Computed values

- CoTl2 [Fddd]: r2SCAN meta-GGA ρ 12.33 g/cm^3, mean nearest-neighbor separation 2.831 Å, lattice constant a 5.538 Å, cell length b 9.665 Å, unit cell dimension c 18.84 Å, average distance from the Tl site to its 15 nearest neighbors 3.304 Å
- CdZnTe₂ [Pmn2₁]: DD-RSH-CAM computed VBM–CBM gap 1.83 eV